Calculated properties

interstitial H near the interface of HfO2/SiO2 on Si(110), 1.7 Å into the amorphous SiO2 from interface 4, the lower (110) face of Si against SiO2, bonded to 1 O at charge +1, bonded to 2 Hf at charge -1 by TASK (remark: one site in one model; one charge is only metastable; the H stays a proton, with its electrons on the stack's own atoms; a charge may be bound only by the small cell; its depth differs with its charge; the same calculation in HSE06 missed its lab check) -> ε(0/-1) − E_VBM, Si -0.27 eV